First-principles data

Within r²SCAN, potassium fluoride in No. 225 is found to have an n-type DOS effective mass of 0.55 m₀, a N_C (300 K) of 1e+19 cm⁻³, an energy difference between the first and second conduction bands of 4.37 eV, an effective mass of a hole (m*_h) of 5.4 m₀, a density-of-states mass m_d* for holes of 22 m₀ and a valence band effective density of states N_v at room temperature of 2.6e+21 cm⁻³.
Within r²SCAN, RhNaP₂O₇ in No. 4 is found to have an n-type DOS effective mass of 2.1 m₀, a N_C (300 K) of 7.7e+19 cm⁻³, an energy difference between the first and second conduction bands of 0.23 eV, an effective mass of a hole (m*_h) of 5.0 m₀, a density-of-states mass m_d* for holes of 5.6 m₀ and a valence band effective density of states N_v at room temperature of 3.3e+20 cm⁻³.